| formula | theory | remark | enthalpy of formation [eV per atom] | measured |
|---|---|---|---|---|
| β-MoSi2 | PBE | doubtful: it includes the strain energy of another functional's geometry | -0.46 | MoSi2 (I4/mmm): formation enthalpy = -31 kcal/mol (298 K) |